DFT results

Formula, Symmetry, Theory, Remark, Magnetic moment per atom [Bohr magnetons per atom]
V3WS6, P6322, r²SCAN+rVV10, -, 0.0
Ni4Co3LiSi14, "R3, #146", r2SCAN, -, 0.0
BiSbS3, "R3m, #160", r²SCAN+rVV10, -, 0.0
GaBeBO4, "R-3, #148", r2SCAN, -, 0.0
Bi3Cd, "Pm-3m, #221", r²SCAN+rVV10, -, 0.0
Ni11O12, "P-3m1, #164", r²SCAN+U, -, 0.2
PaGeSb, P4/nmm, PBEsol, -, 0.0
Hg3Zn5Se8, Pm, r2SCAN, -, 0.0
GeBO3Cl, "P213, #198", HSE06, -, 0.0
CrGa5Mn4Ag5Te15, "Cm, #8", r2SCAN, the magnetic order is undecided, 0.1
MoO3-II, P21/m, r²SCAN+U, -, 0.0
AlScLa2O6, "P21/c, #14", HSE06, -, 0.0
MoBi2Te2, "R-3m, #166", r²SCAN+rVV10, -, 0.0
Ir3Lu5, "P63/mcm, #193", r2SCAN, -, 0.0
Be2Pd, "R-3m, #166", r2SCAN, -, 0.0
BaV2O6 (barium metavanadate), "C2/m, #12", r²SCAN+rVV10, -, 0.0
InCd3HgTe5I, "R3c, #161", HSE06, -, 0.0
AlGeSi2Te, "R-3m, #166", r²SCAN+rVV10, -, 0.0
ZnGeAs2 (zinc germanium arsenide), "Pna21, #33", HSE06, -, 0.0
MoOS, R3m, r²SCAN+rVV10, -, 0.0
IrThSb3, "Pbcm, #57", r2SCAN, -, 0.0
GaAgSi2As4, "I-4, #82", r2SCAN, -, 0.0
GaB4N4, "P-6m2, #187", r²SCAN+rVV10, -, 0.0
Th2Si, "I4/mcm, #140", r2SCAN, -, 0.0
InSbTeSe2, "R3m, #160", r2SCAN, -, 0.0
AlLiSiAs2, "R3m, #160", r2SCAN, -, 0.0
W3HfO8, "P3m1, #156", r2SCAN, -, 0.0
SnYSe3, "Imm2, #44", r2SCAN, -, 0.0
InAsSe, "Pnma, #62", r²SCAN+rVV10, -, 0.0
Mn2HF3, "Cmcm, #63", r²SCAN+U, -, 0.0
Bi2TlTe3, "P-3m1, #164", r²SCAN+rVV10, -, 0.0
AuMnLi, "P4/nmm, #129", r2SCAN, -, 0.0